1. rutile TiO₂/GeO₂ (100) superlattice, 2/2 cation-layer stacking, stress-free: r²SCAN+rVV10 (remark: not checked against measurements) energy relative to 0.5 rutile TiO2 + 0.5 rutile GeO2 10.0 meV per formula unit